First-principles data

At the PW91+SOC level, a (110) slab of SnSi2 (tin silicide) (I4/mmm) (9.4 Å thick film) shows a work function of 4.3 eV.
According to PET-OMAD-S (machine-learned potential), substitutional Hg on the Ga site (Hg_Ga) (site 1 of 4) in Ga4Al4As3Sb5 (P1) (site fraction 1/8) has a substitution energy of 0.8 eV.
According to revPBE, a neutral missing O atom (v_O) (next to 1 Ir and 2 Rh) in RhIrO4 (rhodium iridium oxide) (Cmmm) (24-atom simulation cell, with respect to the elemental phases) (remark: doubtful: it includes the strain energy of another functional's geometry) has a defect formation energy of 2.9 eV.
According to MEAM (force field), a (110) slab of Fe2Co intermetallic (Cmme) (5.8 Å thick film) has a surface energy of 2.4 J/m².